First-principles data

When the point defect Mn_Sn in tetragonal rutile tin dioxide (minimum-energy configuration at every charge state) is calculated with DFT-r2SCAN (remark: the supercell may bias an open shell's anisotropy; not checked against measurements), the slope of the formation energy with tensile biaxial strain in the (001) plane (charge 0) is 110 meV/% and the slope of the formation energy with tensile strain under uniaxial stress along [100] (charge 0) is 22 meV/%.

When Cu on Ge's site in rutile GeO2 (P42/mnm) (in its lowest form at each charge) is calculated with DFT-r2SCAN (remark: the supercell may bias an open shell's anisotropy; not checked against measurements), the slope of the formation energy with tensile biaxial strain in the (001) plane (charge -2, Fermi level at the valence band top) is -179 meV/% and the slope of the formation energy with tensile strain under uniaxial stress along [100] (charge -2, Fermi level at the valence band top) is -47 meV/%.

When interstitial Ta in β-Si3N4 (P63/m) (in its lowest form at each charge) is calculated with DFT-HSE06 (remark: the supercell may bias an open shell's anisotropy; not checked against measurements), the slope of the formation energy with tensile biaxial strain in the (001) plane (charge +1, Fermi level at the valence band top) is -31 meV/%, the slope of the formation energy with tensile strain under uniaxial stress along [100] (charge +1, Fermi level at the valence band top, minimum over orientations) is -57 meV/% and the slope of the formation energy with tensile strain under uniaxial stress along [100] (charge +1, Fermi level at the valence band top, maximum over orientations) is 18 meV/%.

When the V_In–N_O pair in IGZO (P2/m, No. 10) (chemically ordered cations, lowest-energy relaxed structure in each charge state) is calculated with DD-r2SCAN (remark: the supercell may bias an open shell's anisotropy; not checked against measurements), the slope of the formation energy with tensile biaxial strain in the (001) plane (charge 0) is 104 meV/% and the slope of the formation energy with tensile strain under uniaxial stress along [100] (charge 0) is 10 meV/%.

We ran DFT-r2SCAN on the point defect N_O in α-quartz silica (P3_221, No. 154) (minimum-energy configuration at every charge state) (remark: the supercell may bias an open shell's anisotropy; not checked against measurements) and found that its slope of the formation energy with tensile biaxial strain in the (001) plane (charge +1, Fermi level at the valence band top) is -7 meV/%, its slope of the formation energy with tensile strain under uniaxial stress along [100] (charge +1, Fermi level at the valence band top, minimum over orientations) is -16 meV/% and its slope of the formation energy with tensile strain under uniaxial stress along [100] (charge +1, Fermi level at the valence band top, maximum over orientations) is 7 meV/%.

We ran DFT-r2SCAN on the point defect Pd_Al in sapphire (alumina) (minimum-energy configuration at every charge state) (remark: the supercell may bias an open shell's anisotropy; not checked against measurements) and found that its slope of the formation energy with tensile biaxial strain in the (001) plane (charge -1, Fermi level at the valence band top) is -368 meV/% and its slope of the formation energy with tensile strain under uniaxial stress along [100] (charge -1, Fermi level at the valence band top) is -130 meV/%.

When the point defect Fe_In in bixbyite indium oxide (Ia-3, No. 206) (minimum-energy configuration at every charge state) is calculated with DFT-r2SCAN (remark: the supercell may bias an open shell's anisotropy; not checked against measurements), the slope of the formation energy with tensile biaxial strain in the (001) plane (charge 0, minimum over orientations) is 71 meV/%, the slope of the formation energy with tensile biaxial strain in the (001) plane (charge 0, maximum over orientations) is 75 meV/%, the slope of the formation energy with tensile strain under uniaxial stress along [110] (charge 0, minimum over orientations) is 18 meV/% and the slope of the formation energy with tensile strain under uniaxial stress along [110] (charge 0, maximum over orientations) is 30 meV/%.

When the V_Mg–F_O pair in magnesium oxide (minimum-energy configuration at every charge state) is calculated with HSEsol (remark: the supercell may bias an open shell's anisotropy; not checked against measurements), the slope of the formation energy with tensile biaxial strain in the (001) plane (charge +1, Fermi level at the valence band top, minimum over orientations) is -52 meV/%, the slope of the formation energy with tensile biaxial strain in the (001) plane (charge +1, Fermi level at the valence band top, maximum over orientations) is -18 meV/%, the slope of the formation energy with tensile strain under uniaxial stress along [110] (charge +1, Fermi level at the valence band top, minimum over orientations) is -24 meV/% and the slope of the formation energy with tensile strain under uniaxial stress along [110] (charge +1, Fermi level at the valence band top, maximum over orientations) is -9 meV/%.